Simulation summary

r²SCAN+rVV10 run on fluorinated hexagonal (wurtzite) ZnO(10-10) with a surface F density of 11.9 nm⁻², surface F atom (bonded to Zn, and to Mo of the adsorbate; 0.1 Å below the adsorbate-free surface's top heavy atom) beside intact adsorbed MoO2Cl2, adsorbate coverage of 0.75 per nm² (remark: the surface is metastable, as it has a lower form; partly dissociated, with a bond stretched by over 18%; at best metastable, as a reacted form is lower; a bond of the surface opens) finished: d_F-Zn = 1.89 Å, bond length between surface F and adsorbate Mo = 2.11 Å